rev-vdW-DF2 gives the reaction CH2C(O)NC* → CHC(O)NC* + H* on Ru(10-15) (remark: this method missed its lab check) an activation energy (Ea) relative to the adsorbed reactant state of 0.76 eV.

rev-vdW-DF2 gives an adlayer of CH3C on W(110) (1.14 nm² cell) (remark: the surface itself rearranges; at best metastable in rev-vdW-DF2; a forced packing, past saturation) an E_form per adsorbate (mean, 12.3 nm⁻², reference states CH₄(g), H₂(g)) of 2.01 eV.

dielectric-dependent range-separated hybrid r2SCAN predicts that a vacancy of P in free-standing monolayer phosphorene (remark: such values missed their lab check) has a (0/1−) acceptor level above the valence band of 1.35 eV, a (0/1−) acceptor level below the conduction band of 0.80 eV and a defect level ε(0/-1) with respect to the vacuum level of -4.41 eV.

DFT-HSE06 gives an interstitial ruthenium atom (Ruᵢ) in α-aluminum(III) oxide (net spin 2 μB at charge +4 and 1 μB at charge +3) (remark: the same atoms are lower as another defect; it has rearranged away from the named sites; an unsure charge correction; such energies were too low in their lab check) a vertical PL energy, conduction band electron captured by the defect at q = +4 of 6.03 eV and an E_abs for hole photoemission to the valence band from q = +4 (vertical) of 2.08 eV.

DD-PBE0 on HSE06 geometries predicts that the complex formed by an interstitial hydrogen atom and a nitrogen-for-oxygen substitution (Hᵢ–N_{O}) in wurtzite zinc monoxide (charge +1, spin 1/2, about Cs symmetry, nucleus: Zn with 3 O at 1.96 to 1.98 Å and 1 N at 1.98 Å, 1.98 Å from the atom with the most spin, mean of 2 alike) has a ⁶⁷Zn electric quadrupole coupling e²qQ/h of 4.99 MHz and an integrated spin magnetization in the atom's Voronoi volume of 0.011 electrons.

r2SCAN on HSE06 geometries gives an iron-for-titanium substitution (FeTi) in rutile titanium(IV) oxide (charge +1, spin 3/2, about C2v symmetry) (remark: this charge is never the stable one; the ground state is unsure) a spin population summed over all Fe atoms of 2.49 electrons, a spin population summed over all O atoms of 0.51 electrons and a spin population summed over all Ti atoms of 0.01 electrons.

CCSD(T)//PBE0-D3(BJ) gives the gas-phase reaction Hf(NMe2)3(NEt2) → Hf(NHEt)(NMe2)3 + C2H4 (remark: not checked against measurements) a ΔH‡ (298 K), one step of 273.8 kJ/mol.

rev-vdW-DF2 gives CNH₂* dissociation into NH₂* and C* on the Si-terminated NbSi₂(101̄2) surface (remark: not checked against measurements; the surface itself rearranges) a reaction energy for separately adsorbed reactants and products of -0.69 eV.

Measurements on Co (phase not stated) find a mean surface energy of 2.282 J/m² (high temperature, printed temperature unit doubtful). r2SCAN+rVV10 on rescaled PBEsol geometries gives the (0001) facet of Co (cobalt metal) in P6₃/mmc (unreconstructed) (remark: not checked against measurements) a surface energy γ of 2.53 J m⁻².

ωB97M-V//ωB97X-D3(BJ) predicts that the gas-phase dissociation PdCp(NH2)⁺ → Pd(NH2)⁺ + Cp (remark: not checked against measurements) has a dissociation energy at 0 K of 2.71 eV.

PBE0-D3(BJ)//ωB97X-D3(BJ) predicts that the product complex of the gas-phase ligand exchange Ir(hfac)(CO)2 + AlH3 → IrH(CO)2 + AlH2(hfac) (singlet; hfac: hexafluoroacetylacetonate) (remark: not checked against measurements) has a relative enthalpy ΔH at 298 K (isolated reactants taken as zero) of -284.3 kJ/mol.

HSE06-D3(BJ)//r2SCAN+rVV10 gives the etch step (*O)3SiH + HCl(g) → (*O)2SiHCl + *OH (HCl breaking the Si-O back bond) on α-cristobalite SiO2(101) with 4.9 Si-H per nm² (1.63 nm² cell) (remark: r2SCAN+rVV10 missed its lab check on barriers) an activation barrier relative to the adsorbed reactants of 1.32 eV, an energy of the transition state with respect to the infinitely separated reactants of 1.05 eV, a reverse activation barrier of 0.39 eV and an overall activation energy (maximum energy increase from any state to any subsequent state) of 1.32 eV.

DFT-r2SCAN gives a Ga atom (bonded to 4 O at 1.84 to 1.95 Å) in InGaZnO₄ (amorphous, low density, 4.75 g/cm³) (defect-free, quenched sample 5) (remark: such values missed their lab check; a learned potential made the glass) a C_Q(⁷¹Ga) of 35.4 MHz and an asymmetry ηQ of the quadrupole coupling tensor of 0.16.

DD-r2SCAN gives a rhodium-for-hafnium substitution (RhHf) in monoclinic hafnium(IV) oxide (net spin 0 μB at charge -3 and 1 μB at charge -4, in a metastable form at charge -3) (remark: a lower electronic state was found; one charge is never the lowest (negative U); the host also self-traps holes; such values missed their lab check) an emission FWHM at 0 K for hole capture in charge state -4 of 0.51 eV.

scalar-relativistic ωB97M-V gives an isolated pair of neutral Na and Co atoms (lowest electronic state found, relative to the separate atoms) (remark: not checked against measurements) a potential energy of interaction with the atoms 1 Å apart of 48.72 eV, a potential energy of interaction with the atoms 1.1 Å apart of 30.27 eV, a potential energy of interaction with the atoms 1.2 Å apart of 19.27 eV, a potential energy of interaction with the atoms 1.3 Å apart of 12.51 eV, a potential energy of interaction with the atoms 1.4 Å apart of 8.016 eV and a potential energy of interaction with the atoms 1.5 Å apart of 5.176 eV.

r2SCAN+rVV10 gives wurtzite AlN with In on 25% of the cation sites (stress-free, one quasi-random Al36In12N48 cell) (remark: this method missed its lab check) an ε∞ perpendicular to c of 4.79 and an ε∞ (E ∥ c) of 5.01.

r2SCAN+rVV10 gives a neutral Sb atom on As's site in clean GaAs(001)-c(4×4)α (1.28 nm² cell) (remark: this method missed its lab check) a segregation energy from the eighth atomic layer to the top atomic layer (negative if favourable) of -0.72 eV, a segregation energy from the eighth atomic layer to the second atomic layer (a fourfold site) (negative if favourable) of -0.11 eV, a segregation energy from the eighth atomic layer to the second atomic layer (a fourfold site next to two anions) (negative if favourable) of -0.44 eV, a segregation energy from the eighth atomic layer to the second atomic layer (a threefold site) (negative if favourable) of -0.35 eV, a segregation energy from the eighth atomic layer to the second atomic layer (a threefold site next to one anion) (negative if favourable) of -0.51 eV and a segregation energy from the eighth atomic layer to the fourth atomic layer (negative if favourable) of -0.13 eV.

BEEF-vdW + harmonic transition-state theory on rescaled rev-vdW-DF2 geometries and vibrations predicts that inward diffusion of H at the Pt(111) surface (2.1 H atoms/nm², from its most stable site on the surface to that up to 2.15 Å deep, no tunneling) has a decimal logarithm of the rate constant k in reciprocal seconds at 200 °C of 4.8, a decimal logarithm of the rate constant k in reciprocal seconds at 300 °C of 6.3 and a decimal logarithm of the rate constant k in reciprocal seconds at 400 °C of 7.3.

PBE0-D3(BJ) predicts that the gas-phase reaction ZnMe(vinyl) → ZnHMe + C2H2 has a magnitude of the imaginary vibrational frequency at the first-order saddle point of 722 cm-1, a TS C-H bond distance (cleaving bond) of 1.818 Å, a TS Zn-C bond distance (cleaving bond) of 2.083 Å and a Zn···H separation in the TS structure for the nascent bond of 1.616 Å.

ωB97M-V//ωB97X-D3(BJ) predicts that gaseous Ru(CNMe)⁺ (quartet, cation of: (methyl isocyanide)ruthenium) (remark: the doublet is spin-contaminated, so the true gap may differ much) has an Eel(doublet) − Eel(quartet) of 0.41 eV.

HSE06 on r2SCAN geometries gives an O atom (bonded to 1 In and 2 Ga; to 2 In and 2 Ga without the defect; 1.91 Å from the defect) at an O vacancy (charge +2; the missing O was bonded to 1 In and 2 Ga; nearest metals Ga at 2.3 Å, Ga at 2.3 Å, Ga at 2.6 Å, Ga at 2.8 Å and In at 3.1 Å) in amorphous In-Ga oxide (In:Ga = 1:1) (remark: such values missed their lab check; a learned potential made the glass) a ¹⁷O QCC (C_Q) of 5.10 MHz.

r2SCAN+rVV10 gives single Mn atom on freestanding pristine monolayer 1T-ZrS₂ (remark: this method missed its lab check; may not be converged) a −ΔE_ads at the most stable site, relative to the free atom of 2.81 eV, a saddle-point energy for permeation relative to the free atom of 0.09 eV, a lowest-energy-site energy with respect to bulk manganese of 0.65 eV and a transition-state energy for passing through the sheet, relative to bulk Mn of 3.54 eV.

r2SCAN+rVV10//rev-vdW-DF2 gives solid Hf(C5Me5)(C7H15N2)(Me)2 (C7H15N2 has SMILES CCN=C[N-]C(C)(C)C) (molecular crystal, space group P21/c, 4 formula units per primitive cell, hypothetical packing copied from the Zr analogue, an ordered model of a disordered crystal) (remark: the same calculation in rev-vdW-DF2 missed its lab check on differences between like compounds) a vibrationless sublimation energy Δ_subE at 0 K of 137.4 kJ/mol and a subl. enthalpy (298 K, ΔE_static − 2RT approximation) of 132.4 kJ/mol.

scalar-relativistic r2SCAN gives an isolated pair of neutral Fe and Ru atoms (lowest electronic state found, classical scattering by the repulsive part of the potential, Ru striking Fe at rest, by laboratory energy) (remark: not checked against measurements) a nuclear stopping power per unit atomic number density at 281 eV of 464 eV Å², a nuclear stopping power per unit atomic number density at 843 eV of 910 eV Å², a nuclear stopping power per unit atomic number density at 2810 eV of 1750 eV Å² and a nuclear stopping power per unit atomic number density at 8429 eV of 2820 eV Å².

ωB97M-V//ωB97X-D3(BJ) predicts that the gas-phase dissociative electron attachment e⁻ + LaI2 → LaI + I⁻ (remark: not checked against measurements; a ground state's spin is unsure; spin-contaminated) has a thermochemical threshold Eth(0 K) of 0.75 eV.

DFT-PBEsol gives Pca2₁ ZrO₂ with 6.25% Sc on cation sites, compensated by vacancies on 1.56% of O sites ((111) film at -3% biaxial strain, one quasi-random Zr30Sc2O63 cell, single domain, axis 1 the long one and 3 along the polarization as counted from fluorite) (remark: not checked against measurements) an out-of-plane d33,f of a substrate-clamped film of -4.24 pm/V.

PBEsol ΔSCF on r2SCAN geometries predicts that a fluorine-for-oxygen substitution (FO) in monoclinic gallium sesquioxide (charge +1, on the O site with 3 Ga at 1.84 to 1.94 Å, atom: O with 4 Ga at 1.90 to 2.06 Å, 2.7 Å from the defect) (remark: such values missed their lab check) has an O 1s binding energy shift with respect to the corresponding site in the pristine bulk of 0.62 eV and an O 1s core-level binding energy shift relative to the average over O sites in the perfect crystal of 0.73 eV.

optB88-vdW//rev-vdW-DF2 predicts that SiH* dissociation into H* and Si* on SiCl-covered Mo(110) (SiCl coverage 7.1 nm⁻²) (1.12 nm² cell) (remark: not checked against measurements) has a reaction energy for separately adsorbed reactants and products of 0.72 eV.

HSE06 on r2SCAN geometries predicts that an H atom (neighbours Ga at 1.68 Å (which has 4 O), Ga at 1.86 Å (3 O); nearest O at 2.48 and 2.60 Å) at an O vacancy holding one H (charge 0; as H on metal; the missing O was bonded to 3 Ga; nearest metals Ga at 1.5 Å, Ga at 1.8 Å, Ga at 2.1 Å, Ga at 3.2 Å and Ga at 3.7 Å) in amorphous Ga-Zn-O with Ga:Zn = 5:1 (remark: not checked against measurements; a learned potential made the glass; this form is never the stable one in HSE06) has an A_iso(¹H) of 192 MHz, a smallest-magnitude principal value of the ¹H hyperfine tensor of 184 MHz, a principal ¹H hyperfine coupling constant of intermediate magnitude of 188 MHz and a ¹H hyperfine interaction along the principal axis of strongest coupling of 204 MHz.

r2SCAN-D4//ωB97X-D3(BJ) predicts that the gas-phase dissociation GaMe(Me-amd) → Ga(Me-amd) + CH3 (Me-amd: N,N'-dimethylacetamidinato) (remark: not checked against measurements) has a bond strength (BDE, 0 K) of 1.30 eV.

scalar-relativistic MP2 predicts that an isolated Al⁰–Cd⁰ atom pair (lowest electronic state found, relative to the separate atoms) (remark: not checked against measurements) has a potential energy of interaction with the atoms 1.1 Å apart of 66.74 eV, a potential energy of interaction with the atoms 1.2 Å apart of 43.47 eV, a potential energy of interaction with the atoms 1.3 Å apart of 29.02 eV, a potential energy of interaction with the atoms 1.4 Å apart of 19.79 eV, a potential energy of interaction with the atoms 1.5 Å apart of 13.67 eV and a potential energy of interaction with the atoms 1.6 Å apart of 9.499 eV.

DFT-PBEsol gives pseudomorphic Ni on Ag(110) (remark: the same calculation in r2SCAN+rVV10 missed its lab check on wetting) a wetting energy per atom for monolayer 1 (relative to unstrained bulk metal, negative if wetting is favorable) of 1.22 eV, an excess surface energy of the monolayer-covered substrate over the bare substrate, bulk-metal reference of 1.68 J m⁻², a monolayer binding energy per adatom, relative to atoms in vacuum, for the first ML (> 0 if bound) of 4.24 eV and a subsurface burial energy of the first monolayer, per atom (negative if burial is favored) of -0.22 eV.